DFT results

Crystal & Space group & System & Theory & Remark & Result \\
\hline
In$_{3}$GaPAs$_{3}$ & Cm & (001) biaxial strain, ε$_{∥}$ = +2%, ε$_{⊥}$ = 0 & BEEF-vdW & - & energy relative to the unstrained cell 7.581 meV/atom; mean in-plane stress, positive in tension 2.139 GPa \\
Sb$_{2}$O$_{2}$Se & Immm & - & HSE06 hybrid DFT & doubtful & calculated smallest direct gap 0.878 eV \\
In$_{2}$AlAs$_{2}$Sb & P-3m1 & using the In$_{2}$AlP$_{2}$Sb cell parameters & TASK & - & density of states within about 0.2 eV of the Fermi level 0.320 states/eV per atom \\
Co4CuIn3 & P4/mmm & - & DFT-LDA & doubtful: it includes the strain energy of another functional's geometry & energy of formation 0.16 eV per atom \\
Ba4CaO5 & I4/m & - & BLYP & - & hole mass (harmonic mean over directions) 0.982 m_e \\
GeSeTe & P3m1 & - & r2SCAN+rVV10 & - & volume 24.1 Å³ per atom \\
Zr2MnFeIr2Al2 & P-4m2 & - & r2SCAN+rVV10 & doubtful & elastic constant C44 95.68 GPa; orbital moment of the most magnetic element 0.024 μB; Poisson's ratio (Hill average) 0.340; longitudinal speed of sound in a polycrystal 5.112 km/s; transverse speed of sound in a polycrystal 2.515 km/s; elastic Debye temperature 337.1 K \\
Y2MgAl & P4/mmm & - & HSE12 & - & calculated band gap 0.00 eV \\
LuFeGe$_{2}$ & Cmcm & under biaxial strain of -1.5% in the (001) plane & MACE-MPA-0 (machine-learned potential) & - & volume 17.7 Å³ per atom \\
ordered HgSe$_{0.75}$S$_{0.25}$ & Cc & - & HSE06+D3(BJ) & doubtful: the cells may differ in a second way, such as a distortion that only some of them made, so their differences needn't come from the stated change & reflectance at 589 nm 27.17 % \\
PbCrF$_{6}$ & R-3 & - & MS-B86bl & - & net moment 0.25 μB per atom \\
LaRh2Si2 & I4/mmm & - & DFT (PBEsol) & - & calculated band gap 0.00 eV \\
Ba3SrNi2Bi2O12 & P-4m2 & - & PBEsol+DMFT & - & largest lasting moment of a d shell in the paramagnet 0.233 μB; largest instantaneous moment of a d shell 1.264 μB; mass enhancement of the quasiparticles 1.427 \\
CaPb$_{3}$ & Pm-3m & under biaxial strain of -2% in the (001) plane & DFT (PBEsol) & - & density 9.697 g/cm³; mean distance to the nearest neighbour 3.372 Å; shortest distance from Pb to its first shell of neighbours 3.372 Å; longest distance from Pb to its first shell of neighbours 3.448 Å; strain normal to the (001) plane 2.382 % \\
Hg$_{2}$MgO$_{3}$ & Cmc2$_{1}$ & - & r2SCAN meta-GGA & - & lowest optical phonon at the zone centre (negative if imaginary) 33.08 cm⁻¹ \\
SrAu$_{2}$Ga$_{2}$ & Fddd & - & r2SCAN meta-GGA & - & volume 22.8 Å³ per atom \\
SrPdO$_{3}$ & P6$_{3}$/mmc & using the BaPdO$_{3}$ cell parameters & HSE06 hybrid DFT & - & mean distance to the nearest neighbour 2.170 Å; mean distance from the Sr site to its 18 nearest neighbours 3.191 Å \\
CoNi$_{2}$In & I-4m2 & - & SevenNet-l3i5 (machine-learned potential) & doubtful: it relaxed to a cell whose proportions differ from the given one's by over 8% & energy of formation 0.03 eV per atom \\
HfTiIr2Co2Ga2 & P-4m2 & on the lattice of HfMnIr2Co2Ga2 & mBEEF & - & density of states within about 0.2 eV of the Fermi level 0.256 states/eV per atom; spin polarisation near the Fermi level 95.86 %; largest spin moment on one atom 1.268 μB \\
W$_{4}$IrRhAl$_{6}$ & P-3m1 & - & vdW-DF3-opt1 & - & density of states within about 0.4 eV of the Fermi level 0.422 states/eV per atom \\
Ca$_{2}$Cd$_{3}$Cu$_{2}$ & C2/m & under biaxial strain of -1.6% in the (001) plane & PET-OMat-S (machine-learned potential) & - & volume 21.8 Å³ per atom \\
RhSn$_{2}$ & Fm-3m & - & HSE12s & without LO-TO splitting & top optical phonon 166 cm⁻¹ \\
MgZn2HgSe4 & Aem2 & - & DFT (PBEsol) & - & hole mass (harmonic mean over directions) 0.201 m_e; energy relative to the I-4 order 0.717 meV/atom \\
Mg$_{2}$Cd$_{2}$S$_{3}$Se & R3m & - & r2SCAN meta-GGA & - & onset of strong absorption (10 per μm) 3.678 eV; reflectance at 589 nm 17.10 %; refractive index at 589 nm 2.410; extinction coefficient at 589 nm 0.006; refractive index at 193 nm 2.420; extinction coefficient at 193 nm 1.508 \\